Formula & Space group & System & Functional & Result \\
\hline
hexagonal Ga3 La1 Ni2 & P6/mmm, No. 191 & - & derived from r2SCAN, and from the RPA on the lowest face (on RPBE's orbitals, with r2SCAN's relaxation) & Gb/γ$_{s}$ with b the interatomic spacing and γ$_{s}$ from the RPA 11.1 \\
monoclinic Ag2 Hg1 Se2 Si1 Te2 & C2, No. 5 & - & HSE06+D3 & calculated smallest direct gap 1.07 eV; calculated band gap with SOC 0.91 eV; ρ$_{calc}$ 6.63 g/cc; formation energy ΔE$_{cp}$ relative to the most competing phases 75 meV per atom \\
(0 0 1) monoclinic Ca1 O8 Si2 Sr3 surface & C2/c, No. 15 & - & r2SCAN meta-GGA & surface formation energy 1.06 J/m2 \\
ScZr2Sb & P42/mmc & - & DFT (PBEsol) & G-modulus 43 GPa; Young's modulus of elasticity 112 GPa \\
ZrTiAg & P4/nmm & - & r2SCAN meta-GGA & bulk modulus B 111 GPa \\
BaPbOTe & C2/m & - & r2SCAN+rVV10 & G-modulus 8 GPa; Young's modulus of elasticity 21 GPa \\
In5P3Te3 & Pmm2 & - & HSE06 hybrid DFT & calculated smallest direct gap 0.31 eV \\
Bi2O2(SO4) & C2/c & (110) surface, atoms: as cut & band alignment in G0W0 (on r2SCAN's bands) & G0W0 ionization potential 6.24 eV; electron affinity χ at the G_0W_0 level 1.67 eV \\